DFT results

compound & space group & case & method & remark & closest carbon–tellurium distance, charge state +3 [Å] & C dopant offset from the lattice site at q = +3 [Å] & closest carbon–tellurium distance, charge state +2 [Å] & C dopant offset from the lattice site at q = +2 [Å] & closest carbon–tellurium distance, charge state +1 [Å] & C dopant offset from the lattice site at q = +1 [Å] \\
\hline
Mg$_3$CdTe$_4$ & P$\bar{4}$3m & C incorporated on the Te sublattice, an ordered alloy & DD-RSH-CAM & this charge state isn't settled & 2.16 & 2.08 & 2.05 & 1.37 & 2.16 & 1.32 \\